vacancy-compensated Ba-doped Hf0.5Zr0.5O2 in the antipolar Pbca structure, 3.12% Ba on cation sites, 1.56% V_O on O sites, εxx = εyy = -3% referred to the polar phase's (001) plane, this phase's own lowest-energy orientation, one SQS realization, Zr16Hf15BaO63
functional: HSE06 on r2SCAN+rVV10 geometries
remark: not checked against measurements
calculated bandgap energy (counting any defect levels): 5.54 eV

elementary step CH3* → CH2* + H* on the Al/Cu-terminated θ-CuAl2(101) surface
functional: harmonic transition-state theory on RPBE//rev-vdW-DF2
base-10 logarithm of the forward reaction rate constant in s⁻¹ at 200 °C: -2.1
base-10 logarithm of the forward reaction rate constant in s⁻¹ at 300 °C: 0.4
base-10 logarithm of the forward reaction rate constant in s⁻¹ at 400 °C: 2.2
log10 of the backward rate constant in site⁻¹ s⁻¹ at 300 °C and unit coverages: 6.7